DFT results

According to r2SCAN, Ru (space group No. 225) (under uniaxial tension along [110], all other stress components relaxed) (remark: past the first instability in r2SCAN) has a shortest Ru-Ru distance (among the unstrained crystal's neighbours, at the highest stress) of 2.66 Å and a longest Ru-Ru distance (among the unstrained crystal's neighbours, at the highest stress) of 3.08 Å.